Q: What does a mean-field microkinetic model on RPBE//rev-vdW-DF2 (worse than guessing on published processes) give for the thermal Ir ALD recipe on Ir(100) with Ir(HFAC)(CO)<sub>2</sub> dosed first and HCOOH second (doses: 10 Pa for 2 s then 100 Pa for 10 s, with 5 s purges, hfac: hexafluoroacetylacetonate) (remark: this model missed its lab check; the model has no sink for the precursor's carbon, so any that stays limits growth; self-limited growth)?
A: The net Ir atom uptake per ALD cycle at 400 °C is 1.9 atoms/nm².